DFT results

1. amorphous InGaZnO4 (cooled at 3 K/ps), O atom (bonded to 1 Ga and 2 Zn at 1.81 to 2.04 Å), defect-free, quenched sample 5: r2SCAN (remark: such values missed their lab check; a learned potential made the glass) C_Q(¹⁷O) 4.36 MHz, ηQ 0.25